| compound | symmetry | system | functional | remark | result |
|---|---|---|---|---|---|
| GaAs | F-43m | Ge_Ga at the As core of the 30° Shockley partial dislocation, Burgers vector 1/6⟨112⟩, line along ⟨110⟩, glide plane (111), core structure: glide set, with its core atoms paired along the line, one defect per 16.0 Å of line | r2SCAN | - | Ge nearest-neighbour distance at the dislocation core (q = +1) 2.41 Å; Loewdin partial charge of the germanium atom at the dislocation core, for overall defect charge +1 0.25 e; distance from the dislocation core center to the most stable site, q = +1 6.7 Å; excess Voronoi volume of its most stable site in the clean dislocation core, for charge state +1 -2.8 % |
| additional germanium atom in the amorphous AlN matrix | - | defect charge +1, energetically preferred site of each cell, arithmetic mean over cells | r2SCAN | this method missed its lab check; a learned potential made the glass; charge or spin leaves the guest in some cells | nearest-neighbor distance of Ge 1.91 Å |